First-principles data

[LAK on r2SCAN geometries] amorphous gallium zinc oxide with an atomic Ga:Zn ratio of 5:1, O atom (bonded to 3 Ga; 3.39 Å from the defect) at interstitial H (charge +1; as a hydroxyl; nearest metals Ga at 2.4 Å, Zn at 2.5 Å, Ga at 3.0 Å, Ga at 3.1 Å and Ga at 3.2 Å) (remark: such values missed their lab check; a learned potential made the glass): ¹⁷O quadrupolar coupling constant C_Q = 5.33 MHz
[LAK on r2SCAN geometries] amorphous indium gallium oxide with an atomic In:Ga ratio of 2:1, O atom (bonded to 2 In and 1 Ga at 1.86 to 2.11 Å), quenched structure 6, no defects (remark: such values missed their lab check; a learned potential made the glass): ¹⁷O quadrupolar coupling constant C_Q = 4.32 MHz
[r²SCAN] amorphous In-Ga-Zn-O (In:Ga:Zn = 1:3:2), O atom (of a hydroxyl; neighbours Ga at 2.05 Å (which has 3 O), Zn at 2.11 Å (4 O), In at 2.34 Å (6 O); H at 0.983 Å; 0.98 Å from the defect) at interstitial H (charge -1; as a hydroxyl; nearest metals Ga at 2.3 Å, Zn at 2.4 Å, Zn at 2.7 Å, In at 2.8 Å and Ga at 2.8 Å) (remark: such values missed their lab check; a learned potential made the glass; metals trap two of the electrons, and in HSE06 such forms are almost never as stable as charge +1; includes a lasting rearrangement of the glass): ¹⁷O quadrupolar coupling constant C_Q = -5.79 MHz, asymmetry parameter η of the electric field gradient tensor = 0.40
[r²SCAN] amorphous indium zinc oxide with an atomic In:Zn ratio of 1:1, O atom (of a hydroxyl; neighbours Zn at 2.03 Å (which has 4 O), In at 2.22 Å (6 O), In at 2.41 Å (5 O); H at 0.980 Å; 0.98 Å from the defect) at interstitial H (charge +1; as a hydroxyl; nearest metals In at 2.4 Å, Zn at 2.4 Å, In at 2.7 Å, Zn at 2.7 Å and In at 2.7 Å) (remark: such values missed their lab check; a learned potential made the glass): ¹⁷O quadrupolar coupling constant C_Q = -4.72 MHz, asymmetry parameter η of the electric field gradient tensor = 0.39
[LAK on r2SCAN geometries] amorphous In-Ga-Zn-O (In:Ga:Zn = 2:1:2), O atom (bonded to 1 In, 1 Ga and 2 Zn at 1.85 to 2.23 Å), quenched structure 6, no defects (remark: such values missed their lab check; a learned potential made the glass): ¹⁷O quadrupolar coupling constant C_Q = -2.73 MHz
[LAK on r2SCAN geometries] amorphous indium zinc oxide with an atomic In:Zn ratio of 1:3, O atom (bonded to 4 Zn; 3.44 Å from the defect) at an O vacancy (charge +2; the missing O was bonded to 1 In and 3 Zn; nearest metals Zn at 2.4 Å, In at 2.4 Å, Zn at 2.5 Å, Zn at 2.7 Å and Zn at 2.9 Å) (remark: such values missed their lab check; a learned potential made the glass): ¹⁷O quadrupolar coupling constant C_Q = -2.05 MHz
[r²SCAN] amorphous In-Ga-Zn-O (In:Ga:Zn = 1:1:2), O atom (of a hydroxyl; neighbours Zn at 1.97 Å (which has 4 O), Zn at 2.00 Å (4 O), Zn at 2.38 Å (4 O); H at 0.982 Å; 0.98 Å from the defect) at interstitial H (charge +1; as a hydroxyl; nearest metals Zn at 2.3 Å, Zn at 2.4 Å, Ga at 2.8 Å, Zn at 3.1 Å and Ga at 3.2 Å) (remark: such values missed their lab check; a learned potential made the glass): ¹⁷O quadrupolar coupling constant C_Q = 5.44 MHz, asymmetry parameter η of the electric field gradient tensor = 0.66
[LAK on r2SCAN geometries] amorphous In-Ga-Zn-O (In:Ga:Zn = 3:2:1), O atom (bonded to 2 In and 1 Ga at 1.88 to 2.10 Å), quenched structure 8, no defects (remark: such values missed their lab check; a learned potential made the glass): ¹⁷O quadrupolar coupling constant C_Q = 3.39 MHz
[LAK on r2SCAN geometries] amorphous In-Ga-Zn-O (In:Ga:Zn = 10:1:1), O atom (bonded to 4 In at 2.15 to 2.33 Å), quenched structure 6, no defects (remark: such values missed their lab check; a learned potential made the glass): ¹⁷O quadrupolar coupling constant C_Q = -1.47 MHz
[HSE06 on r2SCAN geometries] amorphous In-Ga-Zn oxide (In:Ga:Zn = 4:1:1), O atom (bonded to 4 In; 2.98 Å from the defect) at an O vacancy (charge 0; the missing O was bonded to 4 In; nearest metals In at 1.8 Å, In at 2.0 Å, In at 2.4 Å, In at 2.7 Å and In at 3.6 Å) (remark: such values missed their lab check; a learned potential made the glass; it may ionize in a larger cell): ¹⁷O quadrupolar coupling constant C_Q = -2.07 MHz
[LAK on r2SCAN geometries] amorphous gallium zinc oxide with an atomic Ga:Zn ratio of 2:1, O atom (bonded to 3 Ga at 1.87 to 2.15 Å), quenched structure 5, no defects (remark: such values missed their lab check; a learned potential made the glass): ¹⁷O quadrupolar coupling constant C_Q = 4.17 MHz
[LAK on r2SCAN geometries] amorphous In-Ga-Zn oxide (In:Ga:Zn = 1:4:1), O atom (bonded to 3 Ga at 1.80 to 2.03 Å), defect-free, quenched sample 6 (remark: such values missed their lab check; a learned potential made the glass): ¹⁷O quadrupolar coupling constant C_Q = 4.50 MHz
[r²SCAN] amorphous indium zinc oxide with an atomic In:Zn ratio of 5:1, O atom (bonded to 4 In; 3.72 Å from the defect) at an O vacancy holding one H (charge +1; as H on metal; the missing O was bonded to 3 In and 1 Zn; nearest metals In at 2.1 Å, In at 2.2 Å, In at 2.6 Å, Zn at 3.3 Å and In at 3.4 Å) (remark: such values missed their lab check; a learned potential made the glass): ¹⁷O quadrupolar coupling constant C_Q = -2.37 MHz, asymmetry parameter η of the electric field gradient tensor = 0.78
[r²SCAN] am-InGaZnO4, O atom (bonded to 1 In, 1 Ga and 1 Zn; 3.22 Å from the defect) at an O vacancy with one H 2.2 Å away (charge -1; as H on metal; the missing O was bonded to 1 Ga and 2 Zn; the metals nearest to the vacant site are Zn at 1.6 Å, Ga at 1.7 Å, Zn at 1.7 Å, Zn at 2.7 Å and Zn at 3.3 Å) (remark: such values missed their lab check; a learned potential made the glass; it may ionize in a larger cell; metals trap two of the electrons, and in HSE06 such forms are almost never as stable as charge +1): ¹⁷O quadrupolar coupling constant C_Q = 4.36 MHz, asymmetry parameter η of the electric field gradient tensor = 0.43
[HSE06 on r2SCAN geometries] amorphous In-Ga-Zn-O (In:Ga:Zn = 5:1:6), O atom (bonded to 2 In and 1 Ga; 3.86 Å from the defect) at an O vacancy (charge 0; the missing O was bonded to 2 In and 2 Zn; nearest metals In at 1.7 Å, Zn at 1.7 Å, In at 2.4 Å, Zn at 2.7 Å and Zn at 3.1 Å) (remark: such values missed their lab check; a learned potential made the glass): ¹⁷O quadrupolar coupling constant C_Q = 4.27 MHz
[r2SCAN with semicore states] amorphous In-Ga-Zn-O (In:Ga:Zn = 3:1:1), O atom (bonded to 3 In and 1 Zn at 1.97 to 2.25 Å), quenched structure 5, no defects (remark: such values missed their lab check; a learned potential made the glass): ¹⁷O quadrupolar coupling constant C_Q = 1.55 MHz
[r²SCAN] amorphous In-Ga-Zn oxide (In:Ga:Zn = 2:1:1), O atom (bonded to 2 In and 1 Ga; 3.85 Å from the defect) at an O vacancy with one H 3.7 Å away (charge -1; as H on metal; the missing O was bonded to 1 In, 1 Ga and 1 Zn; the metals nearest to the vacant site are In at 2.2 Å, In at 2.6 Å, Ga at 3.3 Å, Zn at 3.6 Å and Ga at 3.8 Å) (remark: such values missed their lab check; a learned potential made the glass; it may ionize in a larger cell; metals trap two of the electrons, and in HSE06 such forms are almost never as stable as charge +1; includes a lasting rearrangement of the glass): ¹⁷O quadrupolar coupling constant C_Q = 4.85 MHz, asymmetry parameter η of the electric field gradient tensor = 0.52
[r2SCAN with semicore states] amorphous In-Ga-Zn-O (In:Ga:Zn = 1:1:4), O atom (bonded to 1 In, 1 Ga and 1 Zn at 1.84 to 2.11 Å), quenched structure 6, no defects (remark: such values missed their lab check; a learned potential made the glass): ¹⁷O quadrupolar coupling constant C_Q = 4.02 MHz
[LAK on r2SCAN geometries] amorphous indium gallium oxide with an atomic In:Ga ratio of 3:1, O atom (bonded to 2 In and 1 Ga; 3.25 Å from the defect) at an O vacancy (charge 0; the missing O was bonded to 2 In and 1 Ga; nearest metals In at 1.9 Å, In at 2.1 Å, Ga at 2.1 Å, In at 3.4 Å and In at 3.5 Å) (remark: such values missed their lab check; a learned potential made the glass; it may ionize in a larger cell): ¹⁷O quadrupolar coupling constant C_Q = 5.21 MHz
[r2SCAN with semicore states] amorphous Ga-Zn oxide (Ga:Zn = 1:1), O atom (bonded to 1 Ga and 2 Zn at 1.79 to 1.95 Å), defect-free, quenched sample 7 (remark: such values missed their lab check; a learned potential made the glass; the sign means little, as η is near 1): ¹⁷O quadrupolar coupling constant C_Q = -4.27 MHz
[r²SCAN] amorphous In-Ga-Zn oxide (In:Ga:Zn = 1:3:6), O atom (bonded to 1 Ga and 2 Zn; 2.46 Å from the defect) at interstitial H (charge -1; as H on metal; nearest metals Zn at 1.6 Å, Zn at 1.8 Å, Ga at 2.5 Å, Zn at 3.1 Å and In at 3.2 Å) (remark: such values missed their lab check; a learned potential made the glass; usually not the lowest form at this charge): ¹⁷O quadrupolar coupling constant C_Q = -3.74 MHz, asymmetry parameter η of the electric field gradient tensor = 0.33
[HSE06 on r2SCAN geometries] amorphous In-Ga-Zn-O (In:Ga:Zn = 5:1:3), O atom (bonded to 2 In and 2 Zn; 3.72 Å from the defect) at an O vacancy (charge +2; the missing O was bonded to 2 In and 2 Zn; nearest metals In at 2.1 Å, Zn at 2.4 Å, In at 2.6 Å, Zn at 2.8 Å and Zn at 2.8 Å) (remark: such values missed their lab check; a learned potential made the glass; includes a lasting rearrangement of the glass): ¹⁷O quadrupolar coupling constant C_Q = 1.21 MHz
[LAK on r2SCAN geometries] amorphous indium gallium oxide with an atomic In:Ga ratio of 1:1, O atom (bonded to 1 In and 2 Ga; 3.05 Å from the defect) at interstitial H (charge -1; as a hydroxyl; nearest metals Ga at 2.6 Å, In at 2.7 Å, In at 2.9 Å, In at 2.9 Å and Ga at 2.9 Å) (remark: such values missed their lab check; a learned potential made the glass; metals trap two of the electrons, and in HSE06 such forms are almost never as stable as charge +1): ¹⁷O quadrupolar coupling constant C_Q = 4.50 MHz
[LAK on r2SCAN geometries] am-Ga2O3, O atom (bonded to 2 Ga; to 3 Ga without the defect; 1.44 Å from the defect) at an O vacancy holding two H (charge +2; as one H on metal and a hydroxyl; the missing O was bonded to 3 Ga; nearest metals Ga at 1.8 Å, Ga at 1.8 Å, Ga at 2.3 Å, Ga at 2.9 Å and Ga at 3.3 Å) (remark: such values missed their lab check; a learned potential made the glass): ¹⁷O quadrupolar coupling constant C_Q = -5.10 MHz